Computed values

Sr6SiGeO2 (Pmma), ordered, space group Pmma, 67% unlike pairs | PBE | cell volume per atom 26.2 Å³/atom
MgGeN2 (R3m) | PW91 | lowest zone-centre optic mode frequency (negative when imaginary) 144.8 cm^-1